With r2SCAN, we obtain for Sn$_5$Ag$_6$Ca$_3$ in Immm, No. 71 an elastic constant (C44) of 27.9 GPa, an elastic constant (C55) of 26.7 GPa and an elastic constant (C66) of 30.7 GPa. Calculations on HfPN$_3$ in C2/c, No. 15 with r2SCAN yield an elastic constant (C46) of -9.0 GPa. Calculations on antiperovskite SnCa$_3$N with r2SCAN yield an elastic constant (C11) of 96.5 GPa, an elastic constant (C12) of 38.7 GPa and an elastic constant (C44) of 47.5 GPa. With r²SCAN+rVV10, we obtain for CsDy(C$_2$O$_4$)(SO$_4$)·H$_2$O in P2$_1$/c, No. 14 an elastic constant (C44) of 26.5 GPa, an elastic constant (C55) of 17.2 GPa, an elastic constant (C66) of 21.9 GPa, an elastic constant (C15) of 8.8 GPa, an elastic constant (C25) of -0.1 GPa and an elastic constant (C35) of 6.3 GPa. Calculations on ZnRh$_4$Y$_3$ in R-3m, No. 166 with r2SCAN yield an elastic constant (C11) of 181 GPa, an elastic constant (C12) of 103 GPa, an elastic constant (C13) of 92.4 GPa, an elastic constant (C33) of 187 GPa, an elastic constant (C44) of 35.5 GPa and an elastic constant (C14) of 1.9 GPa. With r²SCAN+U, we obtain for Ti$_4$Ca$_4$O$_{11}$ in Pm, No. 6 an elastic constant (C44) of 63.7 GPa, an elastic constant (C55) of 67.4 GPa, an elastic constant (C66) of 61.8 GPa, an elastic constant (C15) of 6.9 GPa, an elastic constant (C25) of -14.3 GPa and an elastic constant (C35) of -7.3 GPa. With r2SCAN, we obtain for BaYCuSeS2 in Cmcm (remark: elastically unstable) an elastic constant (C11) of 122 GPa, an elastic constant (C12) of 37.1 GPa, an elastic constant (C13) of 19.4 GPa, an elastic constant (C22) of 77.4 GPa, an elastic constant (C23) of 25.8 GPa and an elastic constant (C33) of 103 GPa. Calculations on RuSc$_2$ in I4/mmm, No. 139 with r2SCAN yield an elastic constant (C11) of 234 GPa, an elastic constant (C12) of 31.4 GPa, an elastic constant (C13) of 55.3 GPa, an elastic constant (C33) of 91.9 GPa, an elastic constant (C44) of 47.4 GPa and an elastic constant (C66) of 36.2 GPa. Calculations on In$_5$Co$_2$Zr$_2$Sc$_2$ in P2/m, No. 10 with r2SCAN yield an elastic constant (C46) of 3.5 GPa. With r2SCAN, we obtain for AuIr$_2$Ti$_2$ in P4/mbm, No. 127 an elastic constant (C11) of 283 GPa, an elastic constant (C12) of 211 GPa, an elastic constant (C13) of 130 GPa, an elastic constant (C33) of 372 GPa, an elastic constant (C44) of 67.0 GPa and an elastic constant (C66) of 84.6 GPa. Calculations on V$_2$Cr$_2$MgS$_8$ in Imm2, No. 44 with r2SCAN yield an elastic constant (C11) of 122 GPa, an elastic constant (C12) of 33.2 GPa, an elastic constant (C13) of 49.3 GPa, an elastic constant (C22) of 112 GPa, an elastic constant (C23) of 51.7 GPa and an elastic constant (C33) of 96.3 GPa. Calculations on Hg3SeS2 in Cc with r²SCAN+rVV10 yield an elastic constant (C11) of 80.9 GPa, an elastic constant (C12) of 49.8 GPa, an elastic constant (C13) of 45.5 GPa, an elastic constant (C22) of 80.7 GPa, an elastic constant (C23) of 45.6 GPa and an elastic constant (C33) of 84.6 GPa. Calculations on BiSnSe3 in P21/m with r²SCAN+rVV10 yield an elastic constant (C11) of 52.5 GPa, an elastic constant (C12) of 26.3 GPa, an elastic constant (C13) of 24.6 GPa, an elastic constant (C22) of 67.0 GPa, an elastic constant (C23) of 26.5 GPa and an elastic constant (C33) of 64.2 GPa. Calculations on Y6SiSe2S3 in C2/m with r2SCAN yield an elastic constant (C11) of 150 GPa, an elastic constant (C12) of 44.7 GPa, an elastic constant (C13) of 60.9 GPa, an elastic constant (C22) of 149 GPa, an elastic constant (C23) of 61.3 GPa and an elastic constant (C33) of 137 GPa. With r2SCAN, we obtain for Cu$_5$Ge in Cmmm, No. 65 an elastic constant (C11) of 192 GPa, an elastic constant (C12) of 141 GPa, an elastic constant (C13) of 119 GPa, an elastic constant (C22) of 172 GPa, an elastic constant (C23) of 145 GPa and an elastic constant (C33) of 189 GPa. Calculations on Ti$_2$CsCl$_7$ in P2/c, No. 13 with r²SCAN+U+rVV10 yield an elastic constant (C11) of 27.0 GPa, an elastic constant (C12) of 11.4 GPa, an elastic constant (C13) of 12.6 GPa, an elastic constant (C22) of 49.9 GPa, an elastic constant (C23) of 14.7 GPa and an elastic constant (C33) of 45.9 GPa. Calculations on PtSr$_8$P$_2$ in C2/m, No. 12 with r2SCAN yield an elastic constant (C46) of 1.5 GPa. Calculations on Al$_4$Cu$_2$Sc$_3$ in C2/m, No. 12 with r2SCAN yield an elastic constant (C46) of -1.3 GPa. With r²SCAN+rVV10, we obtain for C$_{16}$H$_{12}$Cl$_2$CoN$_8$ in P-1, No. 2 an elastic constant (C45) of 1.0 GPa, an elastic constant (C46) of -0.1 GPa and an elastic constant (C56) of 0.0 GPa. With r²SCAN+rVV10, we obtain for CdCON$_2$H$_4$Cl$_2$ in P-1, No. 2 an elastic constant (C45) of 1.6 GPa, an elastic constant (C46) of -3.9 GPa and an elastic constant (C56) of -1.4 GPa. Calculations on MgAl2Cl8 in C2/c with r²SCAN+rVV10 yield an elastic constant (C11) of 27.0 GPa, an elastic constant (C12) of 10.3 GPa, an elastic constant (C13) of 10.0 GPa, an elastic constant (C22) of 12.5 GPa, an elastic constant (C23) of 6.6 GPa and an elastic constant (C33) of 26.2 GPa. With r2SCAN, we obtain for Al$_2$Zn$_4$La$_3$ in C2/m, No. 12 an elastic constant (C46) of -4.8 GPa. Calculations on Zn$_2$Pt$_2$Zr in P2$_1$/m, No. 11 with r2SCAN yield an elastic constant (C46) of -9.7 GPa. With r2SCAN, we obtain for Gd$_2$CuS$_2$O$_{14}$Te$_2$ in P-1, No. 2 an elastic constant (C44) of 34.1 GPa, an elastic constant (C55) of 46.8 GPa, an elastic constant (C66) of 29.5 GPa, an elastic constant (C14) of 8.4 GPa, an elastic constant (C15) of 0.2 GPa and an elastic constant (C16) of 11.1 GPa. Calculations on AlZn$_5$Au$_6$ in C2/m, No. 12 with r2SCAN yield an elastic constant (C11) of 178 GPa, an elastic constant (C12) of 130 GPa, an elastic constant (C13) of 102 GPa, an elastic constant (C22) of 145 GPa, an elastic constant (C23) of 131 GPa and an elastic constant (C33) of 169 GPa. Calculations on SnInAu in P4$_2$/mmc, No. 131 with r2SCAN yield an elastic constant (C11) of 89.8 GPa, an elastic constant (C12) of 63.8 GPa, an elastic constant (C13) of 59.9 GPa, an elastic constant (C33) of 96.9 GPa, an elastic constant (C44) of 17.5 GPa and an elastic constant (C66) of 19.5 GPa. With r2SCAN, we obtain for AgF$_3$ in Pnma, No. 62 an elastic constant (C44) of 10.1 GPa, an elastic constant (C55) of 36.2 GPa and an elastic constant (C66) of 9.1 GPa. Calculations on Pt5AlSi in P4/mmm with r2SCAN yield an elastic constant (C11) of 332 GPa, an elastic constant (C12) of 219 GPa, an elastic constant (C13) of 173 GPa, an elastic constant (C33) of 346 GPa, an elastic constant (C44) of 98.4 GPa and an elastic constant (C66) of 137 GPa. Calculations on Zn$_2$Pr in Imma, No. 74 with r2SCAN yield an elastic constant (C11) of 125 GPa, an elastic constant (C12) of 34.9 GPa, an elastic constant (C13) of 40.7 GPa, an elastic constant (C22) of 93.9 GPa, an elastic constant (C23) of 43.0 GPa and an elastic constant (C33) of 63.0 GPa. Calculations on CuPtSbSe3 in P212121 with r2SCAN yield an elastic constant (C11) of 61.1 GPa, an elastic constant (C12) of 34.3 GPa, an elastic constant (C13) of 42.6 GPa, an elastic constant (C22) of 89.6 GPa, an elastic constant (C23) of 37.4 GPa and an elastic constant (C33) of 88.2 GPa. With r²SCAN+U, we obtain for Ti$_4$Sc$_2$O$_9$ in Cc, No. 9 an elastic constant (C11) of 313 GPa, an elastic constant (C12) of 155 GPa, an elastic constant (C13) of 143 GPa, an elastic constant (C22) of 314 GPa, an elastic constant (C23) of 137 GPa and an elastic constant (C33) of 253 GPa. With r2SCAN, we obtain for GaCuSrF$_6$ in C2, No. 5 an elastic constant (C11) of 115 GPa, an elastic constant (C12) of 56.8 GPa, an elastic constant (C13) of 54.2 GPa, an elastic constant (C22) of 70.0 GPa, an elastic constant (C23) of 39.8 GPa and an elastic constant (C33) of 70.1 GPa.